RPBE-D3//r²SCAN+rVV10 gives HBr on a bare zinc-blende-phase ZnS(110) slab (coverage 0.82 per nm², reacted: split into Br (on Zn) and H (on S), 1 Br-H bond opened) (remark: the same calculation in r2SCAN+rVV10 missed its lab check; other products may be lower) a reactive adsorption energy from the gas (negative if exothermic) of -0.54 eV.
r2SCAN meta-GGA gives a Ga atom (bonded to 4 O; 4.00 Å from the defect) at interstitial H (charge -1; as H on metal; nearest metals Ga at 1.5 Å, In at 2.7 Å, Ga at 2.8 Å, Ga at 3.5 Å and Ga at 3.6 Å) in amorphous In-Ga oxide (In:Ga = 1:2) (remark: such values missed their lab check; a learned potential made the glass; usually not the lowest form at this charge; includes a lasting rearrangement of the glass; the sign means little, as η is near 1) a quadrupole coupling C_Q of ⁷¹Ga of -21.2 MHz and a field-gradient asymmetry η of 0.97.
r²SCAN on HSE06 geometries predicts that an oxygen interstitial complexed with substitutional tantalum on the zirconium site in m-zirconium dioxide (charge 0, spin 1/2, about C1 symmetry, nucleus: Zr with 8 O at 2.05 to 2.39 Å, 2.19 Å from the atom with the most spin) (remark: this charge is never the stable one; the isotropic part is numerically unsure by about 3 MHz; the isotropic part lacks core polarization; in a test radical the isotropic part was over 25% off the all-electron value) has an isotropic ⁹¹Zr hyperfine coupling a of 10.8 MHz.
LAK ΔSCF on r²SCAN geometries gives an In atom (neighbours O at 2.12, 2.12, 2.17, 2.18 and 2.44 Å; H at 1.93 Å; nearest metal Ga at 3.06 Å; 1.93 Å from the defect) at interstitial H (charge -1; as H on metal; nearest metals In at 1.9 Å, In at 1.9 Å, Ga at 2.3 Å, In at 3.2 Å and Ga at 3.3 Å) in amorphous In-Ga-O with In:Ga = 2:1 (remark: not checked against measurements; a learned potential made the glass; usually not the lowest form at this charge; without the cell's charged background, about 0.2 eV higher per unit of positive charge) a core-level In 3d binding-energy shift (relative to its element's mean in the defect-free film) of -0.04 eV.
harmonic transition-state theory on optB88-vdW//rev-vdW-DF2 gives the reaction chd* → cyclo[CH2CHCHCHCHCH]* + H* on Ir(111) precovered with 1.9 (EtCp) per nm² (1.61 nm² cell, chd: 1,3-cyclohexadiene) (remark: the same calculation in rev-vdW-DF2 missed its lab check on clean surfaces' barriers; may be too fast, as any rise to the separated fragments isn't counted) a log10 of the forward rate constant in s⁻¹ (200 °C) of 7.7, a log10 of the forward rate constant in s⁻¹ (300 °C) of 8.7 and a log10 of the forward rate constant in s⁻¹ (400 °C) of 9.3.
r2SCAN meta-GGA gives the C_i–P_Ru defect pair in hexagonal ruthenium metal [P6₃/mmc] (96-site supercell, pair distance 1.74 Å, no shared host neighbors, C coordinated to 4 Ru) (remark: not checked against measurements; the interaction reaches far, so further shells and periodic images may matter) a binding energy (positive if they attract) of 0.390 eV.
r2SCAN meta-GGA predicts that V_Ge near the SiO₂/Si₀.₇₅Ge₀.₂₅(110) interface with Si₀.₇₅Ge₀.₂₅ coherently strained to Si (4.6 Å from interface 2 on the Si₀.₇₅Ge₀.₂₅ side, site with 4 Si neighbors) (remark: one site in one model; a nearby site is lower; a lower state of another sort isn't counted; includes a wider rearrangement of the stack; the carrier is trapped on other atoms nearby; its rebonding leaves an atom further out short of a bond; the same calculation in HSE06 missed its lab check) has an effective correlation energy U (charge -1) of -2.92 eV.
rev-vdW-DF2 predicts that WBr5* → WBr4* + Br* on Cl-precovered, Si-terminated tetragonal WSi2(112) (6.4 Cl/nm²) (A = 1.24 nm²) (remark: this method missed its lab check on clean surfaces' barriers; the layer has a lower arrangement that the search missed; the surface itself rearranges; the layer rearranges into a higher form than its reference, and a lower one may exist; may include a further rebuilding of the surface; it binds differently on the clean surface) has an energy of the transition state less that on the clean surface, both relative to the gas of 2.81 eV.
LAK with a full core hole on r²SCAN geometries predicts that an O atom (neighbours Ga at 1.83 Å (which has 4 O), Ga at 1.95 Å (5 O), Zn at 2.14 Å (4 O), Zn at 2.37 Å (5 O); 2.97 Å from the defect) at an O vacancy (charge +2; the missing O was bonded to 2 Ga and 1 Zn; nearest metals Zn at 2.8 Å, Ga at 2.9 Å, Ga at 3.0 Å, Zn at 3.0 Å and Ga at 3.3 Å) in amorphous Ga-Zn-O with Ga:Zn = 1:2 (broadening of 1 eV, energy axis shifted so the ZnO peak matches experiment) (remark: not checked against measurements; a learned potential made the glass; includes a lasting rearrangement of the glass) has a peak cross-section of the O K-edge absorption (1st of 2 peaks) of 1.28 Mb and a peak cross-section of the O K-edge absorption (2nd of 2 peaks) of 0.48 Mb.
HISS predicts that an oxygen vacancy in quartz-type germania (total magnetic moment 0 μB for q = +2 and 1 μB for q = +1) (remark: one charge is never the lowest (negative U); an unsure charge correction; such values missed their lab check) has a relaxation energy (charge +2, from the geometry of charge +1) of 2.36 eV.
RPBE//rev-vdW-DF2 gives the dissociation of adsorbed SiIN(C(CH₃)(NCH(CH₃)₂))(CH(CH₃)₂) into adsorbed iPr-amd and adsorbed SiI on Co/Si-terminated CoSi₂(110) (iPr-amd: N,N'-diisopropylacetamidinate) (remark: not checked against measurements) a reaction energy (each species adsorbed separately) of -0.96 eV.
HSE06 (partly with r²SCAN force constants) + T-matrix and Boltzmann transport gives substitutional potassium on the indium site in rhombohedral indium gallium zinc oxide [R3m] (ordered approximant, 1e20 defects/cc, each with charge -2, excl. free-carrier scattering, directional avg.) (remark: the same calculation in r2SCAN missed its lab check on dopants that give free carriers; the defect's scattering is probably a little low; the real, disordered material conducts heat much less well) a lattice thermal conductivity at 300 K (with only the defect's force-constant change) of 20.0 W/(m K).